formula	space group	theory	total spin magnetization with SOC [μB per formula unit]
Sb2F13	No. 2	r2SCAN+rVV10	1.00
SrBiF6	R-3m	r2SCAN+rVV10	0.88
Ba8Rh2Au3	No. 12	DFT (r2SCAN)	0.43